Computed values

Task: estimate the r2SCAN result for interstitially incorporated Co in amorphous As₂Se₃ (q = 0, mean over supercells) (remark: a learned potential made the glass).
Answer: Bader charge of Co at the transition state of migration 0.65 e, net spin moment at the transition state of migration 2 μ_B, nearest-neighbour distance of Co at the migration saddle point 2.37 Å and host strain energy at the saddle point of the hop 1.68 eV

Task: estimate the r2SCAN result for interstitially incorporated Co in amorphous LaAlO₃ (net charge +2, mean of per-cell minimum-energy sites) (remark: a learned potential made the glass).
Answer: Bader charge of Co 1.29 e and total magnetisation 3 μ_B

Task: estimate the r2SCAN on r2SCAN+rVV10 geometries result for a surface Co atom (bonded to 7 Si, and to Cl of the adsorbate; 0.5 Å below the adsorbate-free surface's top heavy atom; one of 2 alike) beside intact adsorbed MoCl5 on clean CoSi₂(111) with the surface stacking sequence Si/Co/Si (coverage 0.91 × 10¹⁴ cm⁻²) (remark: at best metastable, as a reacted form is lower).
Answer: Co Bader charge (ground state) -0.80 e and q_Bader(Co) with the core hole (hole charge included) -0.54 e

Task: estimate the r2SCAN on r2SCAN+rVV10 geometries result for a Co atom (bonded to 5 C, and to Si of the surface; one of 2 alike) of intact adsorbed dicobalt hexacarbonyl tert-butylacetylene on pristine C54 TiSi₂(001) (coverage 0.64 × 10¹⁴ cm⁻²) (remark: the thin slab distorts; the surface is metastable, as it has a lower form; partly dissociated, with a bond stretched by over 18%).
Answer: Co Bader charge (ground state) 0.53 e, q_Bader(Co) with the core hole (hole charge included) 0.37 e, core-hole-induced increase in the adsorbate's Bader electron count (overestimates CT) 0.98 and initial-state Co 2p3/2 CLS range over like atoms (max − min) 0.14 eV

Q: What does r2SCAN give for interstitially incorporated Co in amorphous ZrSiO₄ (net charge +2, mean of per-cell minimum-energy sites) (remark: a learned potential made the glass)?
A: The Bader charge of Co is 1.35 e and the total magnetisation is 3 μ_B.